P-for-Si substitution in layer 2 of a-Ti0.50(Si,Ge)0.50/Si0.5Ge0.5 interface sample 12 (site 2, NN: 2 Ge + 2 Si) by r2SCAN (our DFT code, on VASP's structure, k points: 4) -> energy of segregation from the bulk -0.57 eV, electron Schottky barrier shift ΔφBn -0.621 eV
P for Si in plane 2 (site 2, with 1 Ti and 4 Si as neighbours) at a contact of amorphous Ti0.50Si0.50 on Si, sample 26 by r2SCAN (VASP, unrelaxed) -> energy of segregation from the bulk -0.24 eV, electron Schottky barrier shift ΔφBn -0.137 eV